Calculated properties

r2SCAN meta-GGA run on VMnSi (P-62m, #189) finished: net spin moment = 0.0 Bohr magnetons per atom
r2SCAN meta-GGA run on MnFeAl (P4/nmm, #129) finished: net spin moment = 0.0 Bohr magnetons per atom